First-principles data

## transition state in the aqueous cleavage of the Sn-O bond of Sn(OH)3-OSn(OH)2CH3 (a cluster model of a tin-oxo resist) by OH⁻, 3 further explicit waters, etchant at 1 mol/L, hydrolysis; at this point: Sn-O breaks
B3LYP-D4/C-PCM results
interatomic distance r(Sn-O) for the bond to the departing group: 3.110 Å
magnitude of the unstable-mode frequency: 78 cm-1

## B3 aluminium antimonide, titanium in an interstitial position
DD-RSH-CAM results
remark: a lower state may be missing; spin-orbit coupling matters here, and is left out; a less sure level; may be too deep; less sure for a partly filled d or f shell; this method missed its lab check
E(+/0) - E_VBM: 1.67 eV
E_CBM - E(+/0): 0.12 eV

## theta-aluminum(III) oxide, hydrogen in an interstitial position next to a vacancy on the aluminum sublattice, most stable geometry for each charge state
DD-r²SCAN results
remark: not checked against measurements
relaxation volume in charge state -1 with the Fermi level at the valence band maximum: -2.8 Å3
defect relaxation volume in charge state -1 at E_F = E_CBM: -10.1 Å3

## unsupported (-111) nanosheet comprising 6 cationic layers of m-HfO2 (P21/c), Hf-site Ca doping at mid-thickness, 1 Ca and 1 vacant O site per 44 Å² of film, uncapped
one-shot HSE06 on r²SCAN+rVV10 orbitals and geometries results
remark: not checked against measurements
solution energy (taking up rock-salt CaO and giving off monoclinic HfO2): 1.495 eV per Ca

## reaction Al(CH3CH(CH2)CH3)(Cp)* → Al(CH3CH(CH2)CH3)* + (Cp)* on Al-terminated γ-TiAl(110)
RPBE//rev-vdW-DF2 results
remark: this method puts whole depositions too far uphill
reaction energy E_rxn, non-interacting separate adsorbates: -0.46 eV

## the gas-phase ion-pair formation e⁻ + AlF3(SMe2) → AlF2(SMe2)⁺ + F⁻ + e⁻
ωB97M-V//ωB97X-D3(BJ) results
remark: not checked against measurements
minimum energy thermochemically required for the reaction at 0 K: 9.75 eV

## electron-impact ion-pair formation of Mg⁺ and S⁻ from gas-phase MgS
B2GP-PLYP-D3(BJ)//ωB97X-D3(BJ) results
remark: not checked against measurements
minimum energy thermochemically required for the reaction at 0 K: 7.62 eV

## amorphous HfO2 with 6.7×10¹⁴ OH/cm², reaction MoO2Br2 → MoO2Br* + Br*, supercell area of 1.19 nm²
ωB97M-V//r²SCAN+rVV10 results
remark: not checked against measurements; one patch of a glass that a learned potential made; other bonds change too
reaction energy before product desorption, relative to the separated reactants: -1.82 eV

## amorphous indium zinc oxide (In:Zn = 2:1 in atomic ratio) with interstitial hydrogen, E_F at CBM, ½H2 as reference state, 168-atom structure no. 2
r2SCAN results
remark: a learned potential made the glass; not checked against measurements; the trap may ionise in a larger cell; includes a lasting rearrangement of the glass
defect formation energy at the lowest-energy site (q = -1, OH beside two trapped electrons): 0.54 eV

## Zn_Ir defect 0.6 Å beneath the Si-terminated (011) surface of IrSi, lattice parameters b < a < c
RPBE on rescaled rev-vdW-DF2 geometries results
remark: the same calculation in rev-vdW-DF2 missed its lab check on pure metals; reference state: a whole plane shifted sideways, so it may depend on the slab's size
segregation energy ΔE_seg referenced to a like site 3.5 Å beneath the surface (negative values favour this site): -0.13 eV

## amorphous multicomponent oxide with In, Ga and Zn cations in a mole ratio of 2:1:1, In atom (neighbours O at 2.08, 2.10, 2.20, 2.20, 2.22 and 2.35 Å; nearest metal Ga at 3.05 Å; 2.58 Å from the defect) at interstitial H (charge +1; as a hydroxyl; nearest metals Zn at 2.3 Å, In at 2.6 Å, In at 2.7 Å, In at 2.9 Å and In at 2.9 Å)
HSE06 ΔSCF on r²SCAN geometries results
remark: not checked against measurements; a learned potential made the glass; without the cell's charged background, about 0.2 eV higher per unit of positive charge
In 3d core-level shift (CLS) from the mean In binding energy in the pristine film: 0.05 eV

## Si(111), with one H on each top Si atom, etch step H2O2(g) → H2O (near the surface, with no covalent bond to it) + O (on its neighbour Si and the site's own Si), with the surface's Si-Si (the named bond) parted (the first reaction of H2O2 near the Si-Si back bond of (*Si)3SiF), 1.15 nm² cell
r²SCAN+rVV10 results
difference in zero-point energy between the transition state and the adsorbed state (TS minus adsorbed): -0.05 eV
zero-point vibrational energy correction to the TS energy, with separated reactants as the zero of energy: 0.00 eV
ZPE correction to the adsorption energy before reaction: 0.05 eV
difference in zero-point vibrational energy between the product and the separated reactants: 0.04 eV

## amorphous multicomponent oxide with In, Ga and Zn cations in a mole ratio of 4:1:1, O atom (bonded to 3 In and 1 Zn at 1.93 to 2.49 Å), quenched, defect-free, sample ID 4
HSE06 on r²SCAN geometries results
remark: such values missed their lab check; a learned potential made the glass
nuclear quadrupole coupling constant C_Q of ¹⁷O: 1.64 MHz

## amorphous SiO2 with 4.1×10¹⁴ OH/cm², butanethiol adsorbed, supercell area of 1.45 nm²
transition-state theory on optB88-vdW//r²SCAN+rVV10 results
remark: not checked against measurements; one patch of a glass that a learned potential made; the slab has a lower form
activation energy for molecular desorption from the Arrhenius equation at 250 °C: 1.03 eV
decadic logarithm of the molecular desorption rate constant in s⁻¹ at 150 °C: 5.2
decadic logarithm of the molecular desorption rate constant in s⁻¹ at 250 °C: 7.5
decadic logarithm of the molecular desorption rate constant in s⁻¹ at 350 °C: 9.1
decadic logarithm of the molecular desorption rate constant in s⁻¹ at 450 °C: 10.2

## gaseous TiF3(NH2), name: amidotrifluorotitanium
PBE0-D3(BJ)//ωB97X-D3(BJ) results
remark: not checked against measurements
vertical ionisation energy (VIE): 10.80 eV
IP_ad: 10.04 eV
vertical electron affinity EA_v: 0.36 eV
electron affinity (adiabatic): 1.10 eV
anion vertical electron detachment energy (VEDE): 1.88 eV

## 4H-carborundum, oxygen in an interstitial position next to fluorine in an interstitial position, 4H polytype, charge 0, spin 1/2, about Cs symmetry, nucleus: C with 1 O at 1.40 Å and 3 Si at 1.84 to 2.22 Å, with the most spin
r²SCAN on HSE06 geometries results
remark: this charge is never the stable one
spin density integrated over the atom's Voronoi cell: 0.620 electrons

## B-doped (11-22)[1-100] symmetric tilt GB in hcp Ru, 1 solute atom per 0.95 nm²
PBEsol results
remark: only its sign in r2SCAN was checked against measurements
Rice-Wang change in work of separation per solute atom, solute at its most stable site on either fracture surface (negative if embrittling): -0.37 eV

## fluorinated β-Ga2O3(010), with 2.9 terminal F and 8.7 bridging F per nm², etch step HBr(g) → Br (on 1 Ga) + H (on 1 O) (HBr splitting its H-Br bond, starting over Ga and O), 1.37 nm² cell
RPBE//r²SCAN+rVV10 results
remark: not checked against measurements; the surface is metastable, as it has a lower form
energy change on adsorption of the intact reactant (negative if bound): -0.02 eV
ΔE_rxn from isolated reactants to product: 0.00 eV
energy of the same dissociation (from the separated reactants to its lowest product found, which may be bonded otherwise than in the equation): -0.45 eV

## β-Si3N4(0001) with 6.0 NH2 and 6.0 NH per nm², etch step (*N)2(*NH)Si(OH) + HF(g) → (*N)2(*NH)SiF + H2O(g) (HF replacing OH), 1.50 nm² cell
r²SCAN+rVV10 results
remark: this method missed its lab check on barriers
ΔE‡ relative to the adsorbed reactants: 1.65 eV
transition-state energy minus the sum of the isolated reactant energies: 0.92 eV
reverse barrier from the adsorbed products: 1.73 eV

## polar o-HfO2 with 6.25% of the cations replaced by Sn, film orientation (111), 0% biaxial strain, Hf30Sn2O64 simulation cell, one quasi-random structure
r2SCAN results
remark: not checked against measurements
average low-frequency dielectric constant at constant strain: 21.7
through-thickness static dielectric constant at fixed strain: 21.3
orientationally averaged ε_∞: 4.70
long-axis (a) static dielectric constant, strain-clamped: 18.9
ε_b at fixed strain (static): 23.4
ε_33^S (static, polar axis c): 22.8

## gas-phase dissociative electron attachment e⁻ + Ta(NtBu)(NMe2)2 → Ta(NtBu)(NMe2) + NMe2⁻
r²SCAN-D4//ωB97X-D3(BJ) results
remark: not checked against measurements
minimum energy thermochemically required for the reaction at 0 K: 3.53 eV

## dissociation of adsorbed Al(CH3O)Cl into adsorbed AlCl and CH3O on the Al-terminated Al3Ta(110) surface
rev-vdW-DF2 results
remark: the saddle has no imaginary mode on a rigid slab
Al-O bond length in the transition state (breaking bond): 3.26 Å
Bader charge on the adsorbate in the transition state (net): -1.38 e
zero-point energy correction to the forward activation energy: -0.03 eV

## COH(ads) → CO(ads) + H(ads) on RhAl(110) with mixed Al/Rh termination
harmonic transition-state theory on RPBE//rev-vdW-DF2 results
log₁₀ of the forward rate constant k_f (s⁻¹) at 200 °C: 5.6
log₁₀ of the forward rate constant k_f (s⁻¹) at 300 °C: 6.9
log₁₀ of the forward rate constant k_f (s⁻¹) at 400 °C: 7.9
log10 k_b (s⁻¹ per site, unit coverages) at 300 °C: -8.7

## amorphous InGaZnO4 cooled from the melt at 270 K/ps, O atom (neighbours In at 2.05 Å (which has 5 O), In at 2.08 Å (5 O), Zn at 2.14 Å (5 O)), defect-free, melt-quenched sample 4, broadened by 1 eV, energy scale aligned to the experimental peak of ZnO
r²SCAN with a full core hole results
remark: not checked against measurements; a learned potential made the glass
X-ray absorption cross-section σ at O K-edge peak 1 of 3: 0.91 Mb
O K-edge XAS intensity at the top of peak 2 of 3 (as a cross section): 0.61 Mb
absolute height of the 3rd of 3 oxygen K-edge absorption peaks: 0.61 Mb